In on Al's site near the interface of amorphous Al2O3 on amorphous InGaZn4O7, 5.1 Å into the amorphous Al2O3 from interface 2, at a site bonded to 5 O / HISS (remark: one site in one model; shallow levels aren't counted) / stable charge state q for any EF in the a-InGaZn₄O₇ gap: 0.00 e
Ta-on-Hf substitutional defect near the amorphous HfO₂/amorphous InGaZn₄O₇ heterointerface, z = 0.8 Å into a-HfO₂ (z = 0 at interface 1), bonding neighbors: 5 O / HISS (remark: one site in one model; shallow levels aren't counted; includes a wider rearrangement of the stack) / stable charge state q for any EF in the a-InGaZn₄O₇ gap: 1 e